Q: What does r2SCAN+SOC give for the (11-20) face of SnHfS2 (space group R-3m, #166) (13.9 Å film) (remark: doubtful: it includes the strain energy of another functional's geometry)?
A: The surface energy is 0.69 J/m².

Q: What does PBEsol give for AgAu8Pd2 (space group C2/m, #12)?
A: The formation energy is -0.06 eV per atom.

Q: What does HSE06 give for substitutional Sc in vanadium metal (space group Im-3m, #229) (1 in 32)?
A: The substitution energy is 1.26 eV.

Q: What does HISS give for the (10-10) surface of Ca2H3Br (space group P-3m1) (10.0 Å film)?
A: The electron affinity is 1.11 eV.

Q: What does WC give for a neutral O vacancy (site 5 of 12) in V2ZnO4 (space group P3m1, #156) (42-atom cell, from the pure elements) (remark: doubtful: it includes the strain energy of another functional's geometry)?
A: The formation energy is 5.51 eV.

Q: What does PBEsol give for the (1 1 0) face of Sc6N5 (space group C2/m, #12) (9.1 Å film)?
A: The density of states within about 0.2 eV of the Fermi level is 0.563 states/eV per atom.

Q: What does HSE06 give for the (0 1 0) face of AlCa2Si (space group Amm2, #38) (15.5 Å film)?
A: The density of states within about 0.2 eV of the Fermi level is 0.303 states/eV per atom.

Q: What does AM05 give for InAuPt2La3Mg2 (space group Amm2, #38)?
A: The density of states within about 0.2 eV of the Fermi level is 0.695 states/eV per atom.

Q: What does optB88-vdW give for a (001) film of LaRuIn4 (about 15 Å thick (on the ordered crystal's own axes), with Ga for the outermost In)?
A: The calculated band gap is 0.00 eV.

Task: estimate the PBEsol+DMFT result for a (110) slab of Au2MnMg (about 9 Å thick).
Answer: largest lasting moment of a d shell in the paramagnet 3.847 μB and largest instantaneous moment of a d shell 3.912 μB

Q: What does r²SCAN give for the (0 0 1) face of LaSr2F8 (space group Immm, #71) (12.1 Å film)?
A: The mean distance to the nearest neighbour is 2.429 Å, the distance between the film's outermost nuclei is 9.972 Å and the shortest distance between two atoms is 2.352 Å.

Q: What does r²SCAN give for AuGaSe2 (space group I-42m)?
A: The formation energy is -0.42 eV per atom.

Task: estimate the r²SCAN result for a neutral O vacancy (next to 2 Mg and 4 Zn) in Zn3MgO4 (space group I4/mmm, #139) (40-atom cell, from the pure elements).
Answer: formation energy 5.31 eV

Q: What does r²SCAN give for a neutral Ir-on-Mo antisite (next to 4 Ir and 10 Mo) in Mo12Ir2PtAl (space group Pmm2) (32-atom cell)?
A: The mean outward shift of the defect site's first shell of neighbours is -0.020 Å and the largest shift of a host atom is 0.121 Å.

Q: What does HSE06 give for Pb4Cs4I9Br3 (space group Pm, #6)?
A: The energy of mixing from CsPbBr3 and CsPbI3 in the Pnma structure is 7.284 meV/atom.

Task: estimate the HSE06 result for a neutral Se interstitial in Ac2MnO2Se2 (space group P-1) (28-atom cell).
Answer: largest shift of a host atom 1.086 Å

Q: What does HSE03 give for NbTaO5 (space group Pm, #6)?
A: The calculated widest gap near the Fermi level is 2.842 eV and the calculated gap between filled and empty levels is 2.842 eV.

Q: What does HISS give for the (110) surface of La2Si2O7 (space group C2/m) (17.0 Å film)?
A: The electron affinity is 0.99 eV.

Q: What does r²SCAN give for the (10-11) face of Sn3Pt2 (space group R-3c, #167) (5.6 Å film)?
A: The work function is 4.57 eV.

Q: What does SevenNet-0 (machine-learned potential) give for a neutral Zr-on-Mg antisite (14-fold site) in Mg3ZrCu4 (space group R-3m) (32-atom cell, from the pure elements)?
A: The formation energy is 0.39 eV.

Q: What does PBEsol give for In3ScLi4Te8 (space group C2/m, #12)?
A: The transverse speed of sound in a polycrystal is 1.669 km/s and the elastic Debye temperature is 188.0 K.

Task: estimate the HSE06 result for the (1 0 0) face of CrLi2NaO4 (space group I-42m, #121) (5.0 Å film).
Answer: net magnetic moment 0.12 μB per atom

Q: What does MS-PBEl give for the (1 0 0) face of SnNi8As2 (space group P-1, #2) (12.3 Å film)?
A: The work function is 4.64 eV.

Q: What does SevenNet-l3i5 (machine-learned potential) give for CaSr3CdO5 (space group Cm, #8)?
A: The bulk modulus is 87 GPa.